Computed values

We ran r²SCAN on HSE06 geometries on a complex of substitutional selenium and substitutional gold in diamond cubic silicon (#227) (charge 0, spin 1/2, about Cs symmetry, nucleus: Si with 3 Si at 2.32 to 2.36 Å and 1 Au at 2.37 Å, 2.37 Å from the atom with the most spin, mean of 2 alike) (remark: sensitive to the k-mesh) and found that its net spin on the atom (in its Voronoi cell) is 0.182 electrons.

We ran r²SCAN on HSE06 geometries on a complex of silicon-site boron and silicon-site boron in 3C-silicon carbide (#216) (3C polytype, charge -1, spin 1/2, about Cs symmetry, nucleus: C with 1 B at 1.67 Å and 2 Si at 1.87 Å, with the most spin) and found that its net spin on the atom (in its Voronoi cell) is 0.590 electrons.

When a complex of hafnium-site tantalum and hafnium-site scandium in ferroelectric orthorhombic hafnium oxide (charge -1, spin 1/2, about C1 symmetry, nucleus: Hf with 7 O at 2.01 to 2.25 Å, 3.9 Å from the atom with the most spin) is calculated with PBEsol on HSE06 geometries (remark: the electron may be partly the host's own), the net spin on the atom (in its Voronoi cell) is 0.008 electrons.

We ran PBEsol on HSE06 geometries on a complex of zirconium-site scandium and oxygen-site chlorine in monoclinic zirconia (charge -1, spin 1/2, on the O site with 3 Zr at a mean 2.09 Å, about C1 symmetry, nucleus: Zr with 7 O at 2.07 to 2.28 Å, 3.14 Å from the atom with the most spin) and found that its net spin on the atom (in its Voronoi cell) is 0.157 electrons.